The reaction HfCp(NMe2)3 → C11H22HfN3* + H* (by C-H scission; HfCp(NMe2)3 = (cyclopentadienyl)tris(dimethylamido)hafnium) at a full inhibitor layer of 3-hexyne (bound by hexyne → C6H9* + ½ H2; 3.4 per nm²), less one molecule per cell, on clean (110) surface of tungsten (1.48 nm² cell) was studied in r2SCAN+rVV10, where its Bader charge of the reacting W atom at the transition state equals 0.32 e, its Bader charge of the reacting C atom at the transition state equals -0.55 e and its Bader charge of the reacting H atom at the transition state equals -0.20 e.